formula & case & functional & remark & Xe projectile depth at deepest penetration (from the topmost host atom, positive downward) [Å] & closest approach d$_{min}$ of the incident particle to any Pt atom [Å] & peak recoil kinetic energy of any single Pt atom in the slab [eV] \\
\hline
uncovered Pt(111) substrate & one impact of a neutral 4 eV Xe atom, 45° off normal, 0 K slab, initial line of flight 1.09 and 1.00 Å from two outermost-layer Pt atoms & r2SCAN molecular dynamics & one trajectory, not a mean & -2.05 & 2.27 & 0.83 \\